ScInZr4N6 (C2/m) / r2SCAN / atomic volume 12 A^3/atom
Mn2Fe4AlSn5 intermetallic (Immm, #71) / r2SCAN / net magnetic moment μ 1.2 Bohr magnetons per atom
sodium lithium calcium phosphide Na2Li2CaP2 (R-3m, #166), -1.6% uniaxial strain along [1-100] / RS-DDH / calculated energy gap 2.0 eV
CuAuSn intermetallic (P42/mmc, #131) / LAK / calculated energy gap 0.0 eV